{"formula": "PtPdGeSi(010)", "sg": "#11", "case": "5.4 Å thick layer", "xc": "DFT-PBEsol", "mean distance to the nearest neighbour [Å]": 2.411, "distance between the film's outermost nuclei [Å]": 3.687, "shortest distance between two atoms [Å]": 2.380}